We ran r2SCAN with HSE06 band edges on a vacant gold site in Au$_3$ScO$_6$ (P$\bar{1}$) (1e (0.5, 0.5, 0), μ$_i$ from equilibrium with the host's decomposition phases) (remark: further charges may be stable) and found that its defect formation energy at the valence band maximum (q = +1) is 2.92 eV, its defect formation energy at the valence band maximum (q = -1) is 4.96 eV and its defect formation energy at the valence band maximum (q = -3) is 8.01 eV.
We ran DFT-r2SCAN on a neutral vacant tin site in Sr$_2$SnO$_4$ (Cmce) (tin-rich environment) and found that its formation energy is 10.11 eV.